DFT results

r2SCAN+rVV10 gives barium iodide (001) [Pnma] on top of barium chloride (001) [Pnma] a W_sep of 0.39 J/m^2, a minimum distance across the interface d_min of 3.22 Å and an interfacial dipole energy of 0.94 eV.